{"formula": "single cobalt adatom on cobalt (0001) with aluminum on a quarter of the top-layer lattice sites", "xc": "RPBE", "remark": "the same calculation in r2SCAN+rVV10 missed its lab check on metal adatoms; the added element's arrangement is assumed", "adsorption energy relative to the free atom (negative = bound) [eV]": -3.475}
{"formula": "Ti(SH)3⁻ formation through loss of neutral SH in DEA to gaseous Ti(SH)4", "xc": "PBE0-D3(BJ)//ωB97X-D3(BJ)", "remark": "not checked against measurements", "thermodynamic energy threshold E_thr at 0 K [eV]": 1.19}
{"formula": "reaction 12 TiAl(s) + Al(CH3)2Cl(g) → 13/2 TiAl2(s) + 1/2 TiCl2(s) + 3 TiH2(s) + 2 TiC(s)", "xc": "rev-vdW-DF2", "remark": "this method missed its lab check, putting depositions too far uphill", "ZPE-uncorrected reaction energy (electronic energies only) [eV]": -6.98, "Δ_rG at 200 °C, p_i = 1 bar for every gas [eV]": -5.61, "Δ_rG at 300 °C, p_i = 1 bar for every gas [eV]": -5.25, "Δ_rG at 400 °C, p_i = 1 bar for every gas [eV]": -4.91}
{"formula": "reaction Al(C2H5)3* → Al(C2H5)2* + C2H5* on Al-terminated RuAl(100) precovered with 4.7 C2H5 per nm²", "case": "1.07 nm² cell", "xc": "r2SCAN+rVV10//rev-vdW-DF2", "remark": "the same calculation in rev-vdW-DF2 missed its lab check on clean surfaces' barriers; the barrier may be too high, as the path starts above the reactants' lowest state; the layer rearranges into a higher form than its reference, and a lower one may exist; it binds differently on the clean surface", "transition-state energy relative to that on the clean surface, both referenced to the gas phase [eV]": 1.81}
{"formula": "the reaction cyclo[C(CH3)CH2CH2CHCH]* → MeCpH* + H* on Al/Sc-terminated Al3Sc(111)", "case": "MeCpH: 1-methylcyclopentadiene", "xc": "r2SCAN+rVV10//rev-vdW-DF2", "remark": "not checked against measurements", "ΔE_rxn (species adsorbed separately) [eV]": -0.15}
{"formula": "otherwise H-covered 4H-SiC(11-20)", "case": "reaction NH2* → NH* + H* (decomposition of an adsorbed fragment; the group's H moves to a surface C atom that is bonded to its site) at two bonded surface atoms (Si-NH2 and bare C), 1.07 nm² cell", "xc": "r2SCAN+rVV10", "ΔZPE‡ [eV]": -0.16, "ΔZPE of reaction [eV]": -0.06}
{"formula": "SiO2(101) (α-cristobalite, single SiOH: 4.9 nm⁻²)", "case": "surface O atom (bonded to H and Si, and to Hf of the adsorbate; donating an H bond to O; level with the adsorbate-free surface's top heavy atom) beside the adsorbed product of the step Hf-O-H* + TiCl4 → Hf-O-TiCl3* + HCl (earlier: HfCl4 binds at O-H and loses Cl as HCl, then H2O replaces the grafted group's Cl with OH, releasing HCl (three times)), coverage 0.61 per nm²", "xc": "r2SCAN on r2SCAN+rVV10 geometries", "remark": "the product may have lower forms", "ground-state q_Bader(O) [e]": -1.47, "q_Bader(O) with the core hole (hole charge included) [e]": -0.89}
{"formula": "silylation channel of the gas-phase MoBr4 + Si2H6 reaction leading to Mo(SiH3)Br3 + SiH3Br", "xc": "r2SCAN-D4 on a saddle from the learned potential OrbMol-v2", "remark": "not checked against measurements; DFT didn't confirm this saddle", "transition-state electronic energy relative to the separated reactants (triplet path) [kJ/mol]": 90.0}